Simulation summary

* CrVO4-type indium(III) phosphate, S replacing O, at (x, y, z) = (0.24, 0.47, 0.25), Wyckoff 8g: DD-RSH-CAM ε(0/1+) − Ev 1.89 eV, Ec − ε(0/1+) 4.73 eV
* Au(SeO3)Cl [#2], Co replacing Au, lattice site 2i, frac. coords [0.0, 0.58, 0.19]: hybrid DFT (HSE06) ε(1-/0) − Ev 1.97 eV, Ec − ε(1-/0) 0.79 eV
* BiB3O6 [Pca21], Bi vacancy: hybrid DFT (HSE06) (remark: further charges may be stable) ε(1+/3+) − Ev 0.22 eV, Ec − ε(1+/3+) 5.15 eV, ε(1-/1+) − Ev 1.25 eV, Ec − ε(1-/1+) 4.13 eV, ε(3-/1-) − Ev 1.68 eV, Ec − ε(3-/1-) 3.69 eV
* Ba4Sn3O10 [I4/mmm], interstitial H: DD-RSH-CAM ε(0/1+) − Ev 4.40 eV, Ec − ε(0/1+) 0.01 eV
* ZnInGaO4 [R3m], Zr on Zn's site: r2SCAN with HSE06 band edges (remark: further charges may be stable) ε(1+/2+) − Ev 2.90 eV, Ec − ε(1+/2+) 0.11 eV, Ec − ε(0/1+) 0.03 eV
* beta-vanadia, N replacing O, site multiplicity 2, Wyckoff letter e, coordinates 0.44 0.25 0.32: r2SCAN+rVV10 with HSE06 band edges (remark: further charges may be stable) ε(2+/3+) − Ev 1.04 eV, Ec − ε(2+/3+) 1.85 eV, ε(1-/2+) − Ev 1.73 eV, Ec − ε(1-/2+) 1.16 eV
* TlAgTe [#62], Ag vacancy: r2SCAN+rVV10 with HSE06 band edges ε(1-/0) − Ev 0.01 eV, Ec − ε(1-/0) 1.08 eV
* beta-silicon nitride [#176], antisite Si on the N sublattice, Wyckoff 2c, x = 1/3, y = 2/3, z = 0.25: DD-RSH-CAM (remark: further charges may be stable) ε(1-/0) − Ev 4.92 eV, Ec − ε(1-/0) 2.00 eV
* o-hafnium dioxide [#29], Sr replacing Hf next to Zr replacing Hf: DFT (r2SCAN) ε(2-/0) − Ev 0.37 eV
* orthorhombic calcium tin oxide, Sb replacing Sn: DD-RSH-CAM (remark: further charges may be stable) ε(0/1+) − Ev 5.47 eV, Ec − ε(0/1+) 0.02 eV
* Mg2InPN4 [Pmn21], interstitial H: r2SCAN with HSE06 band edges ε(1-/1+) − Ev 2.71 eV, Ec − ε(1-/1+) 0.50 eV
* ZnV2O6 [Pbcn], Zn vacancy: r2SCAN with HSE06 band edges (remark: further charges may be stable) ε(2+/4+) − Ev 0.62 eV, Ec − ε(2+/4+) 2.88 eV, ε(2-/2+) − Ev 1.30 eV, Ec − ε(2-/2+) 2.21 eV
* wurtzite gallium(III) nitride [#186], Cd replacing Ga next to Zn replacing Ga: hybrid DFT (HSE06) ε(1-/0) − Ev 0.36 eV, Ec − ε(1-/0) 2.84 eV, ε(2-/1-) − Ev 1.25 eV, Ec − ε(2-/1-) 1.95 eV
* GeTa2O6 [Cc], Ge on Ta's site, site 4a at 0.16 0.25 0.37: hybrid DFT (HSE06) (remark: further charges may be stable) ε(0/1+) − Ev 0.64 eV, Ec − ε(0/1+) 2.66 eV, ε(1-/0) − Ev 0.71 eV, Ec − ε(1-/0) 2.59 eV
* cubic BAs [F-43m], C on As's site next to a vacancy of B: DFT (r2SCAN) ε(1-/0) − Ev 0.39 eV, ε(2-/1-) − Ev 0.82 eV, ε(3-/2-) − Ev 1.28 eV
* CaSn(BO3)2 [#148], antisite Sn on the Ca sublattice: hybrid DFT (HSE06) (remark: further charges may be stable) ε(0/2+) − Ev 2.85 eV, Ec − ε(0/2+) 3.03 eV